PET-OMat-S (machine-learned potential) predicts that V2CO (space group No. 166) has a V/N of 10.0 Å³ per atom.
PBE+D3(BJ) gives BaCaO2 (space group R-3m) (remark: without LO-TO splitting) a highest optical phonon frequency at Γ of 533 cm^-1.
PBEsol predicts that thortveitite (scandium disilicate) (remark: doubtful: the differences between the cells may be largely numerical noise or rounding) has a harmonic mean of the directional hole effective masses of 3.140 m_0.
PET-MAD-S 1.6 (machine-learned potential) gives 3C-SiC (space group F-43m) a speed of sound (shear waves, polycrystal) of 7.317 km/s and a Debye characteristic temperature from elastic data of 1100 K. Experimentally, it has a Debye temperature of 1200 K (3C, quoted as acoustic-phonon Debye temperature, approximate). Experimentally, SiC (phase not stated) has a transverse speed of sound of 7640 m/s (ceramic, density 3.1 g/cm3, acoustic microscopy pulse echo).